PET-OMat-S (machine-learned potential) gives monoclinic AgSn2Bi in P21/m, #11 a heat of formation of 0.1 eV per atom.